DFT results

ScZnIn (P31m), Mg substituting for Zn (next to 3 In and 6 Sc), 1 in 9 by GGA-PBEsol => substitution energy 0.57 eV
scheelite-type SrMoO4 (I4_1/a, No. 88), Ba-on-Sr substitution (Ba_{Sr}), 1 out of 8 by GGA-PBEsol => substitution energy 0.21 eV
SiGe (P-6m2), As substituting for Ge (site 1 of 3), 1 in 24 by r²SCAN => substitution energy 0.44 eV
Mg5GaSn (P4/mmm), Si substituting for Ga, 1 in 8 by TPSS (remark: doubtful: it includes the strain energy of another functional's geometry) => substitution energy 0.16 eV